First-principles data

## rhombohedral Er<sub>3</sub>Mn<sub>2</sub>Co<sub>7</sub> (space group R-3m)
r2SCAN results
density: 9.60 g/cm³
energy above the lowest-energy combination of other phases: 9 meV per atom
Fermi-level density of states: 0.61 per eV per atom

## tetragonal CsCd<sub>4</sub>As<sub>3</sub> (space group P4/mmm)
r2SCAN+rVV10 results
density: 6.14 g/cm³
energy above the lowest-energy combination of other phases: -12 meV per atom
cohesive energy: 2.27 eV/atom

## NiBeP (space group Pnma)
r2SCAN results
density: 4.80 g/cm³
energy above the lowest-energy combination of other phases: 86 meV per atom
cohesive energy: 4.31 eV/atom
Fermi-level density of states: 0.41 per eV per atom

## monoclinic SmTaO<sub>4</sub> (space group P2/c)
r2SCAN results
density: 8.52 g/cm³
energy above the lowest-energy combination of other phases: -69 meV per atom
measured: SmTaO4 (C2/c): density = 8.55 g/cm³ (X-ray diffraction)

## orthorhombic Y<sub>2</sub>CuGe<sub>3</sub> (space group Fmmm)
r2SCAN results
density: 6.41 g/cm³
energy above the lowest-energy combination of other phases: 17 meV per atom
cohesive energy: 4.70 eV/atom
Fermi-level density of states: 0.26 per eV per atom

## orthorhombic Bi<sub>3</sub>TaO<sub>7</sub> (space group C222<sub>1</sub>)
r2SCAN results
density: 9.33 g/cm³
energy above the lowest-energy combination of other phases: 20 meV per atom
cohesive energy: 5.05 eV/atom
measured: Bi3TaO7 (phase not stated): density = 9.327 g/cm³ (from XRD lattice parameters)

## PrCu4Ag (space group F-43m)
r2SCAN results
density: 8.89 g/cm³
energy above the lowest-energy combination of other phases: -4 meV per atom
Fermi-level density of states: 0.40 per eV per atom

## hexagonal Lu<sub>2</sub>RuIr<sub>3</sub> (space group P6<sub>3</sub>/mmc)
r2SCAN results
density: 16.54 g/cm³
energy above the lowest-energy combination of other phases: -6 meV per atom
cohesive energy: 6.85 eV/atom
Fermi-level density of states: 0.79 per eV per atom

## zinc-blende AlAs (space group F-43m)
r2SCAN results
density: 3.70 g/cm³
energy above the lowest-energy combination of other phases: -626 meV per atom
cohesive energy: 3.86 eV/atom
measured: density = 3.79 g/cm³ (298 K), cohesive energy = 178 kcal/mol (four-coordinate structure)

## cubic ZrNb<sub>3</sub>P<sub>4</sub> (space group Pm-3m), nonmagnetic calculation
r2SCAN results
density: 6.10 g/cm³
cohesive energy: 5.70 eV/atom
Fermi-level density of states: 0.641 per eV per atom

## orthorhombic Zr<sub>3</sub>ZnN (space group Cmcm)
LDA results
density: 7.22 g/cm³
energy above the lowest-energy combination of other phases: -44 meV per atom
Fermi-level density of states: 0.60 per eV per atom

## layered perovskite Sr<sub>2</sub>TiO<sub>4</sub>
r2SCAN results
density: 5.01 g/cm³
energy above the lowest-energy combination of other phases: -11 meV per atom
cohesive energy: 6.15 eV/atom
measured: density = 4.7 g/cm³

## cubic Mo<sub>53</sub>Cu (space group Pm-3m), nonmagnetic calculation
r2SCAN results
density: 10.17 g/cm³
cohesive energy: 5.58 eV/atom
Fermi-level density of states: 0.57 per eV per atom

## PrMgGe (space group I4/mmm)
r2SCAN results
density: 5.38 g/cm³
energy above the lowest-energy combination of other phases: -20 meV per atom
Fermi-level density of states: 0.50 per eV per atom

## orthorhombic BiMnO<sub>3</sub> (space group Pnma)
r2SCAN results
density: 8.73 g/cm³
energy above the lowest-energy combination of other phases: 47 meV per atom
cohesive energy: 4.47 eV/atom
Fermi-level density of states: 0.14 per eV per atom
measured: BiMnO3 (perovskite): density = 8.43 g/cm³ (from unit-cell volume)

## CaSn2O3 (space group Pcca)
r2SCAN+rVV10 results
density: 4.23 g/cm³
energy above the lowest-energy combination of other phases: 93 meV per atom
cohesive energy: 4.97 eV/atom